First-principles data

Crystal, Space group, System, Functional, Remark, Result
amorphous InGaZnO4 (cooled at 270 K/ps), -, "In atom (with a share of the trapped electrons; neighbours O at 2.26, 2.41, 2.52 and 2.54 Å; nearest metal In at 3.18 Å; 2.66 Å from the defect) at interstitial H (charge -1; as a hydroxyl; nearest metals Zn at 2.6 Å, In at 2.7 Å, In at 2.7 Å, In at 2.7 Å and In at 2.9 Å)", r2SCAN ΔSCF, "not checked against measurements; a learned potential made the glass; it may ionize in a larger cell; metals trap two of the electrons, and in HSE06 such forms are almost never as stable as charge +1; without the cell's charged background, about 0.2 eV higher per unit of positive charge", core-level In 3d binding-energy shift (relative to its element's mean in the defect-free film) -0.85 eV
amorphous ternary oxide containing indium and gallium in a mole ratio of 2 to 1, -, "In atom (neighbours O at 2.06, 2.10, 2.12 and 2.15 Å; H at 1.88 Å; nearest metal Ga at 3.18 Å; 1.88 Å from the defect) at interstitial H (charge -1; as H on metal; nearest metals In at 1.9 Å, In at 1.9 Å, In at 2.8 Å, In at 3.0 Å and In at 3.3 Å)", r2SCAN ΔSCF, "not checked against measurements; a learned potential made the glass; usually not the lowest form at this charge; includes a lasting rearrangement of the glass; without the cell's charged background, about 0.2 eV higher per unit of positive charge", core-level In 3d binding-energy shift (relative to its element's mean in the defect-free film) -0.16 eV
a-InGaZnO (In:Ga:Zn = 2:1:1), -, "In atom (with a share of the trapped electrons; neighbours O at 2.11, 2.17, 2.20 and 2.21 Å; nearest metal In at 2.86 Å; 3.76 Å from the defect) at an O vacancy holding one H (charge -1; as H on metal; the missing O was bonded to 1 In and 2 Ga; nearest metals Ga at 1.9 Å, In at 2.0 Å, Ga at 2.7 Å, Zn at 3.1 Å and Zn at 3.3 Å)", HSE06 ΔSCF on r2SCAN geometries, "not checked against measurements; a learned potential made the glass; it may ionize in a larger cell; metals trap two of the electrons, and in HSE06 such forms are almost never as stable as charge +1; without the cell's charged background, about 0.2 eV higher per unit of positive charge", core-level In 3d binding-energy shift (relative to its element's mean in the defect-free film) -0.66 eV
a-InGaZnO (In:Ga:Zn = 3:1:1), -, "In atom (neighbours O at 2.05, 2.08, 2.11, 2.19 and 2.33 Å; nearest metal In at 3.17 Å; 2.08 Å from the defect) at an O vacancy (charge +2; the missing O was bonded to 1 In and 2 Ga; nearest metals Ga at 2.0 Å, In at 2.1 Å, Ga at 2.3 Å, Zn at 2.7 Å and In at 3.4 Å)", HSE06 ΔSCF on r2SCAN geometries, "not checked against measurements; a learned potential made the glass; without the cell's charged background, about 0.2 eV higher per unit of positive charge", core-level In 3d binding-energy shift (relative to its element's mean in the defect-free film) 0.40 eV
amorphous ternary oxide containing indium and gallium in a mole ratio of 1 to 1, -, "In atom (neighbours O at 2.06, 2.07, 2.10, 2.10 and 2.42 Å; nearest metal Ga at 3.02 Å; 3.28 Å from the defect) at interstitial H (charge +1; as a hydroxyl; nearest metals In at 2.7 Å, In at 2.7 Å, In at 2.7 Å, Ga at 3.0 Å and In at 3.3 Å)", HSE06 ΔSCF on r2SCAN geometries, "not checked against measurements; a learned potential made the glass; without the cell's charged background, about 0.2 eV higher per unit of positive charge", core-level In 3d binding-energy shift (relative to its element's mean in the defect-free film) 0.19 eV
a-InGaZnO (In:Ga:Zn = 4:1:1), -, "In atom (neighbours O at 2.10, 2.11, 2.13, 2.16 and 2.19 Å; nearest metal Zn at 3.06 Å; 2.42 Å from the defect) at an O vacancy (charge +2; the missing O was bonded to 3 In and 1 Zn; nearest metals In at 2.4 Å, In at 2.6 Å, Zn at 2.6 Å, In at 2.7 Å and In at 3.3 Å)", r2SCAN ΔSCF, "not checked against measurements; a learned potential made the glass; without the cell's charged background, about 0.2 eV higher per unit of positive charge", core-level In 3d binding-energy shift (relative to its element's mean in the defect-free film) 0.62 eV
amorphous In-Ga-Zn oxide (In:Ga:Zn = 1:1:2), -, "In atom (neighbours O at 2.09, 2.10, 2.12, 2.18 and 2.21 Å; nearest metal Zn at 3.20 Å; 3.52 Å from the defect) at an O vacancy (charge +2; the missing O was bonded to 1 In, 1 Ga and 2 Zn; nearest metals Zn at 2.4 Å, Zn at 2.4 Å, Ga at 2.6 Å, Zn at 3.3 Å and Ga at 3.4 Å)", HSE06 ΔSCF on r2SCAN geometries, "not checked against measurements; a learned potential made the glass; includes a lasting rearrangement of the glass; without the cell's charged background, about 0.2 eV higher per unit of positive charge", core-level In 3d binding-energy shift (relative to its element's mean in the defect-free film) -0.45 eV
amorphous In-Ga-Zn oxide (In:Ga:Zn = 2:1:2), -, metal with a share of the trapped electrons at interstitial H (charge -1; with two electrons trapped on metals), HSE06 ΔSCF on r2SCAN geometries, "not checked against measurements; a learned potential made the glass; without the cell's charged background, about 0.2 eV higher per unit of positive charge; most sites may ionize in a larger cell; some sites aren't minima in HSE06; most sites include a lasting rearrangement of the glass; most sites are probably less stable than at charge +1", "core-level In 3d binding-energy shift (relative to its element's mean in the defect-free film, mean over 19 sites where that is In) -0.57 eV; core-level In 3d binding-energy shift (relative to its element's mean in the defect-free film, lowest of 19 sites where that is In) -1.01 eV; core-level In 3d binding-energy shift (relative to its element's mean in the defect-free film, highest of 19 sites where that is In) -0.15 eV; core-level In 3d binding-energy shift (relative to its element's mean in the defect-free film, mean over the 10 sites where it's bonded to 4 O) -0.66 eV; core-level In 3d binding-energy shift (relative to its element's mean in the defect-free film, mean over the 8 sites where it's bonded to 5 O) -0.46 eV"
a-InGaZnO (In:Ga:Zn = 10:1:1), -, "In atom (with a share of the trapped electrons; neighbours O at 2.08, 2.17, 2.19 and 2.20 Å; nearest metal In at 2.92 Å; 2.45 Å from the defect) at an O vacancy holding one H (charge -1; as H on metal; the missing O was bonded to 4 In; nearest metals In at 2.2 Å, In at 2.4 Å, In at 2.5 Å, In at 2.6 Å and In at 2.6 Å)", r2SCAN ΔSCF, "not checked against measurements; a learned potential made the glass; it may ionize in a larger cell; metals trap two of the electrons, and in HSE06 such forms are almost never as stable as charge +1; without the cell's charged background, about 0.2 eV higher per unit of positive charge", core-level In 3d binding-energy shift (relative to its element's mean in the defect-free film) -0.28 eV
amorphous In-Ga-Zn oxide (In:Ga:Zn = 4:2:3), -, "In atom (neighbours O at 2.10, 2.13, 2.14, 2.28 and 2.37 Å; H at 1.91 Å; nearest metal Ga at 3.04 Å; 1.91 Å from the defect) at an O vacancy holding one H (charge -1; as H on metal; the missing O was bonded to 3 In and 1 Zn; nearest metals In at 2.2 Å, In at 2.2 Å, Zn at 2.3 Å, In at 2.3 Å and Ga at 3.2 Å)", r2SCAN ΔSCF, "not checked against measurements; a learned potential made the glass; it may ionize in a larger cell; metals trap two of the electrons, and in HSE06 such forms are almost never as stable as charge +1; without the cell's charged background, about 0.2 eV higher per unit of positive charge", core-level In 3d binding-energy shift (relative to its element's mean in the defect-free film) 0.19 eV
bixbyite In2O3, Ia-3, "Te on O's site, charge +2, atom: In with 4 O at 2.05 to 2.17 Å and 1 Te at 2.60 Å, 2.6 Å from the defect", r2SCAN ΔSCF, "such values missed their lab check, which had only other elements", core-level In 3d binding-energy shift (relative to the same site in the perfect crystal) 1.01 eV; core-level In 3d binding-energy shift (relative to the mean over In's sites in the perfect crystal) 1.02 eV; initial-state part of the In 3d shift (relative to the same site in the perfect crystal) 1.36 eV; final-state (screening) part of the In 3d shift (relative to the same site in the perfect crystal) -0.35 eV
amorphous In-Ga-Zn oxide (In:Ga:Zn = 5:1:3), -, "In atom (with a share of the trapped electrons; neighbours O at 2.16, 2.21, 2.33, 2.34 and 2.46 Å; nearest metal In at 2.84 Å; 3.48 Å from the defect) at interstitial H (charge -1; as a hydroxyl; nearest metals Zn at 2.5 Å, Zn at 2.6 Å, Zn at 2.6 Å, In at 2.9 Å and In at 2.9 Å)", LAK ΔSCF on r2SCAN geometries, "not checked against measurements; a learned potential made the glass; metals trap two of the electrons, and in HSE06 such forms are almost never as stable as charge +1; includes a lasting rearrangement of the glass; without the cell's charged background, about 0.2 eV higher per unit of positive charge", core-level In 3d binding-energy shift (relative to its element's mean in the defect-free film) -0.06 eV
amorphous ternary oxide containing indium and gallium in a mole ratio of 3 to 1, -, "In atom (with a share of the trapped electrons; neighbours O at 2.08, 2.12, 2.27 and 2.29 Å; nearest metal In at 3.04 Å; 1.71 Å from the defect) at an O vacancy (charge 0; the missing O was bonded to 3 In; nearest metals In at 1.7 Å, In at 2.0 Å, In at 2.1 Å, In at 3.7 Å and In at 3.7 Å)", LAK ΔSCF on r2SCAN geometries, not checked against measurements; a learned potential made the glass; the structure isn't a minimum in HSE06; it may ionize in a larger cell, core-level In 3d binding-energy shift (relative to its element's mean in the defect-free film) -0.51 eV
amorphous In3GaZn2O8 capped with amorphous Al2O3, -, In atom (bonded to 3 O at 2.11 to 2.21 Å and 1 Ga at 2.71 Å; 1.6 Å from the defect's centre; 1.0 Å into the amorphous In3GaZn2O8 from the interface) at an O vacancy (charge 0; 0.1 Å into the amorphous In3GaZn2O8 from the interface) in a stack, PBEsol ΔSCF on HSE06 geometries, atoms' shifts narrowly missed their lab check; one small model of the interface; not converged with the cell's size, core-level In 3d binding-energy shift (relative to the same atom without the defect) -0.06 eV; initial-state part of the In 3d shift (relative to the same atom without the defect) 0.34 eV; final-state (screening) part of the In 3d shift (relative to the same atom without the defect) -0.40 eV
amorphous ternary oxide containing indium and zinc in a mole ratio of 1 to 1, -, "In atom (neighbours O at 2.08, 2.18, 2.22 and 2.24 Å; H at 1.80 Å; nearest metal Zn at 3.00 Å; 1.8 Å from the defect) at an O vacancy holding two H (charge 0; as two H on metals; the missing O was bonded to 2 In and 1 Zn; nearest metals Zn at 1.9 Å, In at 2.0 Å, In at 2.1 Å, In at 3.1 Å and In at 3.4 Å)", r2SCAN ΔSCF, not checked against measurements; a learned potential made the glass; includes a lasting rearrangement of the glass, core-level In 3d binding-energy shift (relative to its element's mean in the defect-free film) 0.18 eV
a-InGaZnO (In:Ga:Zn = 3:1:2), -, "In atom (with a share of the trapped electrons; neighbours O at 2.19, 2.20 and 2.21 Å; nearest metal Zn at 2.75 Å; 1.45 Å from the defect) at an O vacancy (charge 0; the missing O was bonded to 1 In, 1 Ga and 2 Zn; nearest metals In at 1.4 Å, Zn at 1.8 Å, Zn at 2.6 Å, Ga at 3.0 Å and Ga at 3.6 Å)", HSE06 ΔSCF on r2SCAN geometries, not checked against measurements; a learned potential made the glass, core-level In 3d binding-energy shift (relative to its element's mean in the defect-free film) -0.27 eV
a-InGaZnO (In:Ga:Zn = 1:3:2), -, "In atom (with a share of the trapped electrons; neighbours O at 2.28, 2.31, 2.48 and 2.55 Å; nearest metal Zn at 3.18 Å; 3.47 Å from the defect) at interstitial H (charge -1; as a hydroxyl; nearest metals Zn at 2.2 Å, Ga at 2.5 Å, Ga at 2.7 Å, In at 2.8 Å and Ga at 3.0 Å)", HSE06 ΔSCF on r2SCAN geometries, "not checked against measurements; a learned potential made the glass; it may ionize in a larger cell; metals trap two of the electrons, and in HSE06 such forms are almost never as stable as charge +1; includes a lasting rearrangement of the glass; without the cell's charged background, about 0.2 eV higher per unit of positive charge", core-level In 3d binding-energy shift (relative to its element's mean in the defect-free film) -0.94 eV
amorphous In-Zn oxide (In:Zn = 2:1), -, "In atom (with a share of the trapped electrons; neighbours O at 2.16, 2.16 and 2.18 Å; nearest metal Zn at 2.70 Å; 1.69 Å from the defect) at an O vacancy (charge 0; the missing O was bonded to 2 In and 2 Zn; nearest metals In at 1.7 Å, Zn at 2.2 Å, In at 2.4 Å, Zn at 2.6 Å and Zn at 3.3 Å)", r2SCAN ΔSCF, not checked against measurements; a learned potential made the glass, core-level In 3d binding-energy shift (relative to its element's mean in the defect-free film) -0.11 eV